First-principles data

Crystal & Space group & Method & Result & experiment \\
\hline
2H-barium manganese trioxide & No. 194 & r2SCAN+U & calculated lowest direct bandgap 2.75 eV & - \\
Au4 Cs2 P1 Sb1 & No. 119 & HSE06 & calculated band gap 1.73 eV & - \\
Ge1 N1 Na1 & No. 186 & r2SCAN+rVV10 & total magnetic moment per atom 0.00 μB per atom & - \\
Ba2MnScO5 & Pmc21 & r2SCAN+U & calculated density 5.64 g/cm^3 & - \\
F4 Hg1 Pb1 & No. 70 & r²SCAN & total magnetic moment per atom 0.00 μB per atom & - \\
As2 Pd1 Rb2 & No. 63 & HSE06 & calculated lowest direct bandgap 1.78 eV & - \\
I5 Pt1 Tl2 & No. 10 & HSE06 & calculated band gap 1.34 eV & - \\
Co1 Cs3 O5 & No. 12 & r2SCAN+U & calculated density 4.42 g/cm^3; energy relative to competing phases 34 meV atom⁻¹ & - \\
Br1 Fe2 Gd2 & No. 194 & r2SCAN+rVV10 & enthalpy of formation -0.58 eV per atom & - \\
half-Heusler MgPtSb & - & GGA-PBE & enthalpy of formation -0.70 eV per atom & - \\
spinel Mn ferrite & No. 227 & HSE06 & maximum on-site magnetic moment 4.03 μ_B; spontaneous magnetization 0.76 T; lowest energy among non-FM spin configurations, referenced to FM -163 meV per magnetic atom & ordered moment 4.6 μB (spinel, for Mn, 4.2 K, tetrahedral A site, neutron diffraction), saturation magnetisation 0.52 T (spinel, 300 K) \\
NiB2S2 & P-3m1 & GGA-PBE & V/N 12.1 Å^3/atom & - \\